DFT results

| Formula | Symmetry | System | Method | Remark | Result |
|---|---|---|---|---|---|
| AgMgCuSe2 | P2/c | - | HSE06 | - | electron band mass 0.29 m_0 |
| TiMoSi4C6 | Pmm2 | - | r2SCAN-L | - | average volume per atom 11.2 A^3/atom |
| Fe2Ni3Au | P4/mmm | - | PBEsol | - | vt (polycrystal) 2.629 km s⁻¹; Debye temperature from elastic constants 384.7 K |
| InGaSSe2 | Cc | -1.5% biaxial strain in the (010) plane | AM05 | - | calculated band-gap energy 1.07 eV |
| FrRb3Te2 | P-4m2 | - | HSE03 | - | calculated band-gap energy 2.15 eV |
| W6PtAl | Pm-3 | on the lattice of Nb6PtAl | AM05 | - | mean density of states in a window of roughly ±0.2 eV centred on EF 0.490 states/eV per atom |
| Y3ZnAl2 | P4/mmm | - | r2SCAN+SOC | - | average volume per atom 23.1 A^3/atom |
| AgBC4P2N2 | Cmm2 | - | r2SCAN | - | average volume per atom 22.5 A^3/atom |
| Mg2SnPbS2Se2 | Cm | +2% uniaxial strain along [001], other dimensions held | r2SCAN+rVV10+SOC | - | E(ε) − E(0) 2.270 meV per atom; uniaxial stress (+ tensile, − compressive) 1.537 GPa |
| Ti4O2PSe | P-6m2 | - | PBEsol | - | average volume per atom 12.4 A^3/atom |
| La2Rh | R-3m | - | HSE06 | doubtful: it relaxed to a cell whose proportions differ from the given one's by over 8% | average volume per atom 32.9 A^3/atom |
| Tl2CdGeS4 | I-42m | - | HSE06 | - | average volume per atom 25.6 A^3/atom |
| NaGaIn2F6 | R-3m | - | LDA | - | electron band mass 0.43 m_0 |
| Cu3AuAl4 | P4/mmm | - | HISS+SOC | - | calculated band-gap energy 0.00 eV |
| AlN | Fm-3m | +3.6% shear strain between [110] and [001] | CHGNet 0.3.0 (machine-learned potential) | - | E(ε) − E(0) 6.975 meV per atom; σ_shear 7.348 GPa |
| WSiC2 | Pmc2_1 | on the lattice of TiSiC2 | r2SCAN | - | mean density of states in a window of roughly ±0.2 eV centred on EF 0.332 states/eV per atom |
| ScCuOS | P4/nmm | - | PBEsol | - | elastic tensor component C13 69.73 GPa; elastic tensor component C33 148.1 GPa; elastic tensor component C44 15.06 GPa; polycrystalline Poisson's ratio ν (Hill average) 0.356; vL (polycrystal) 5.670 km s⁻¹; vt (polycrystal) 2.682 km s⁻¹ |
| CdSnBi2 | I-42d | - | LDA | - | average volume per atom 36.0 A^3/atom |
| KSnGaF6 | P312 | - | r2SCAN | - | crystal density 3.987 g/cm^3; mean distance to the closest neighbouring atom 2.039 Å; a-axis lattice constant 5.826 Å; lattice parameter c 4.840 Å; ⟨d⟩ from the K site to its 6 NNs 2.526 Å |
| SbGa2Al2N5 | R3m | - | SevenNet-l3i5 (machine-learned potential) | - | elastic tensor component C11 281.3 GPa; elastic tensor component C12 150.7 GPa; elastic tensor component C13 67.65 GPa; elastic tensor component C33 324.3 GPa; elastic tensor component C44 -47.71 GPa |
| SrBaAsCl | R3m | - | r2SCAN | - | E_form -1.98 eV per atom |
| BaSr3Mg2P4 | Cm | - | evGW@r2SCAN | - | calculated band-gap energy 2.14 eV |
| CdZn2Te3 | P31m | - | PBEsol | - | frequency of the lowest Γ-point optical mode (negative values denote imaginary frequencies) 34.33 1/cm |
| HfTa3C4 | Pm-3m | - | WC | - | calculated band-gap energy 0.00 eV |